Q: What does DFT-PBEsol give for NbTaY2O8 [P-1] (remark: doubtful: the cell and its end members may not have kept one structure)?
A: The formation energy referenced to the P21/c phases of YNbO4 and YTaO4 is 0.113 meV atom⁻¹.